Calculated properties

When Pt2Se3Te (P3m1) is calculated with BEEF-vdW, the density of states within about 0.4 eV of the Fermi level is 0.317 states/eV per atom.
We ran HISS on Fe substituting for Co in Co2Pt3 (I4/mmm) (1 in 10) and found that its density of states within about 0.4 eV of the Fermi level is 0.289 states/eV per atom, its spin polarisation near the Fermi level is -26.00 %, its net spin moment of the cell is 28.18 μB and its largest spin moment on one atom is 3.693 μB.
We ran r2SCAN+D4 on a neutral Zn antisite on the Se site (Zn(Se)) (site 3 of 3) in Al2ZnSe3Te (P1) (supercell of 35 atoms) and found that its calculated widest gap near the Fermi level is 1.341 eV and its calculated gap between filled and empty levels is 1.341 eV.
We ran HSE06 hybrid DFT on a neutral Ru antisite on the Se site (Ru(Se)) (site 1 of 4) in RuTa3Se8 (Cm) (supercell size: 24 atoms, reference: pure elements) (remark: doubtful: it includes the strain energy of another functional's geometry) and found that its defect formation energy is 4.16 eV.
We ran DFT (PBEsol) on IrTaGe (P-43m) (remark: doubtful: the average over energy may be far from the value at the Fermi level itself, and can even change the other way) and found that its density of states within about 0.4 eV of the Fermi level is 0.437 states/eV per atom.
We ran BEEF-vdW on the (110) surface of FePdAl2 (P4/mmm) (4.1 Å film) (remark: doubtful: it includes the strain energy of another functional's geometry) and found that its surface energy is 1.73 J/m2.
When a film, in (110) orientation, of CoVAs (roughly 8 angstroms thick, using the ordered phase's crystallographic axes, outermost cobalt atoms replaced by ruthenium) is calculated with r2SCAN meta-GGA, the density of states within about 0.2 eV of the Fermi level is 0.171 states/eV per atom, the spin polarisation near the Fermi level is 1.66 % and the largest spin moment on one atom is 0.731 μB.
We ran MACE-MPA-0 (machine-learned potential) on a neutral Zr antisite on the Co site (Zr(Co)) in CsCl-type CoZr (32-atom simulation cell, Zr-rich chemical potentials) (remark: not the ground state) and found that its defect formation energy is 1.48 eV.
When CaV2O5 (Pmmn) is calculated with HSE06 hybrid DFT (remark: doubtful), the calculated widest gap near the Fermi level is 3.382 eV.
We ran r2SCAN meta-GGA on the (100) facet of RhFe5 (C2/m) (17.2 Å thick) and found that its net moment is 2.54 μB/atom.
When the (110) facet of Ca3BaSe4 (P4/mmm) (6.1 Å thick) is calculated with EV93, the ionization energy is 4.01 eV.
We ran HISS on substitutional Ga on the Au site (Ga(Au)) in AuPd9Mg2 (P4/mmm) (1 in every 4 substituted) and found that its density of states within about 0.4 eV of the Fermi level is 0.525 states/eV per atom.